crystal, symmetry, method, DOS at EF [per eV per atom]
Ta4Mo3Fe, Pmmm, DFT (r2SCAN), 0.53